Computed values

Formula & Symmetry & Functional & Enthalpy of formation [eV per atom] \\
\hline
Au1 Ca1 Zn4 & Cmcm & r2SCAN & -0.27 \\